First-principles data

## Al vacancy near the interface of SiO2 deposited on the polar faces of Al0.25Ga0.75N, 3.1 Å into the Al0.25Ga0.75N from interface 1, the metal face, (0001), of Al0.25Ga0.75N against SiO2, at a site bonded to 4 N
HSE06 results
remark: one site in one model; this method missed its lab check
0/-1 trap level above the Al0.25Ga0.75N valence band edge: 1.29 eV
conduction band minimum of Al0.25Ga0.75N minus the (0/-1) charge transition level: 2.43 eV
thermodynamic charge-state transition energy (0/-1) measured from the valence band top of amorphous SiO2: 2.23 eV
trap depth below the conduction band of amorphous SiO2, 0/-1 transition: 5.24 eV